First-principles data

crystal & system & functional & remark & result \\
\hline
As_Ga point defect near the interface of a coherent In$_{0.5}$Ga$_{0.5}$As epilayer on InP(001) & 2.3 Å into the In$_{0.5}$Ga$_{0.5}$As from interface 1, site bonded to 4 As & HSE & one site in one model; this method missed its lab check & defect level above the In$_{0.5}$Ga$_{0.5}$As VBM for a change of charge from +2 to +1 with atoms frozen in the initial-state geometry 0.35 eV; Franck-Condon relaxation energy in charge state +1 after the vertical transition from +2 0.18 eV; defect level above the In$_{0.5}$Ga$_{0.5}$As VBM for a change of charge from +1 to +2 with atoms frozen in the initial-state geometry 0.00 eV; Franck-Condon relaxation energy in charge state +2 after the vertical transition from +1 0.17 eV; ΔQ (+2/+1) 2.2 amu^½ Å \\
near-interface In vacancy at Al$_2$O$_3$ on cation-terminated In$_{0.5}$Ga$_{0.5}$As(001) & 3.3 Å into the In0.5Ga0.5As from interface 2, the lower cation-terminated (001) face of In0.5Ga0.5As against Al2O3, at a site bonded to 4 As & HSE & one site in one model; one charge is only metastable; includes a wider rearrangement of the stack; the defect moves or rebonds away from this site; this method missed its lab check & defect level above the In$_{0.5}$Ga$_{0.5}$As VBM for a change of charge from 0 to -1 with atoms frozen in the initial-state geometry 0.34 eV; Franck-Condon relaxation energy in charge state -1 after the vertical transition from 0 0.54 eV; ΔQ (0/-1) 5.9 amu^½ Å \\